DFT results

According to r²SCAN, Sr3CaZn2 (space group P4mm) has a number of 3d electrons per zinc atom in filled states of 10 and an E_F-referenced center of mass of the occupied Zn 3d partial DOS of -7.10 eV.
According to r²SCAN, SrRh2InSn (space group No. 129) has an unscreened Drude plasma energy of 4.02 eV, a lowest bare plasma energy over all polarisations of 3.75 eV, a lowest plasmon energy of 12.37 eV, a plasmonic quality factor −ε_1/ε_2 at 633 nm of 0.53, a solar absorptance of an opaque sample of 38 % and a T_vis of a 10 nm film of 33 %.